Computed values

According to HSE06, a Ge dangling bond (backed by three O) with P in place of the Ge near the interface of nitrided GeO2 on Ge(001) (5.1 Å from interface 1 on the amorphous GeO2 side) (remark: one site in one model; shallow levels aren't counted) has a charge state stable for all Fermi levels in the Ge band gap of 0.00 e.